Ga₂Cu₂CaSr (space group P3̄m1) was studied in PBEsol, where its lowest zone-center optical phonon frequency (negative if imaginary) equals 73.64 cm-1.

Within r2SCAN, CdZn₃Ba₂O₆ (space group C2) (remark: without LO-TO splitting) is found to have a highest optical phonon frequency at Γ of 591 cm-1.

Within PBEsol, LuLa₃N₂Se₂F₂ (space group Cm) is found to have an aggregate compressional wave velocity VP of 3.974 km/s, a S-wave velocity of the polycrystalline material of 2.146 km/s and a Debye characteristic temperature from elastic data of 259.5 K.

PbSnMg₂S₂Se₂ (space group Cm) (+2% axial strain in the [001] direction) was studied in r2SCAN, where its average volume per atom equals 23.4 Å3/atom.